First-principles data

We ran DFT (PBE) on an ultrathin sheet of Ge$_{2}$InS$_{5}$Sb (remark: doubtful) and found that its ionization potential (IP) is 5.53 eV.
When a sheet of GeSiCS is calculated with DFT (PBEsol) (remark: doubtful), the ionization potential (IP) is 3.83 eV.
We ran HSE06@PBE on an ultrathin sheet of GaTe and found that its ionization potential (IP) is 5.67 eV.
When an ultrathin sheet of MoSeTe (isotropic in-plane strain of -1.5%) is calculated with rSCAN (remark: doubtful), the ionization potential (IP) is 4.94 eV.
We ran DFT (PBEsol) on a sheet of Ga2SeS (+2% biaxial strain in its plane) (remark: doubtful) and found that its ionization potential (IP) is 6.12 eV.
We ran DFT (PBE) on an ultrathin sheet of SSe$_{3}$Zr$_{2}$ and found that its ionization potential (IP) is 5.75 eV.
We ran HSE06 hybrid DFT on an ultrathin sheet of Cl$_{3}$Cr (isotropic in-plane strain of +3%) and found that its ionization potential (IP) is 8.51 eV.
When an ultrathin sheet of Bi$_{2}$GeTe$_{4}$ is calculated with r2SCAN meta-GGA, the ionization potential (IP) is 5.36 eV.
When an ultrathin sheet of MoTe$_{4}$W is calculated with DFT (PBEsol), the ionization potential (IP) is 4.85 eV.
When an ultrathin sheet of BiSbTe$_{3}$ is calculated with DFT-LDA (remark: doubtful), the ionization potential (IP) is 4.38 eV.
We ran HSE06@PBE on an ultrathin sheet of Bi$_{2}$S$_{3}$ and found that its ionization potential (IP) is 6.82 eV.
When an ultrathin sheet of BSb is calculated with DFT (PBEsol), the ionization potential (IP) is 4.57 eV.